Computed values

r2SCAN meta-GGA gives a Pd substitutional on Ir (14-fold site) in Zr3Ir4 (space group R-3) (1/16 substitution) a density of states within about 0.4 eV of the Fermi level of 0.549 states/eV per atom.

DFT-LDA gives neutral antisite Ru on the Si sublattice in NbRu3Si2 (space group P4/mmm) (24 atoms/cell) (remark: doubtful) a density of states within about 0.4 eV of the Fermi level of 0.632 states/eV per atom.

DFT (PBEsol) gives neutral antisite Hg on the In sublattice (site 1 of 3) in In4HgSe3 (space group Pmn21) (32 atoms/cell) a density of states within about 0.4 eV of the Fermi level of 0.284 states/eV per atom.

v2-sregTM gives ordered Hf0.875Ti0.125C (space group P4/mmm) a density of states within about 0.4 eV of the Fermi level of 0.141 states/eV per atom.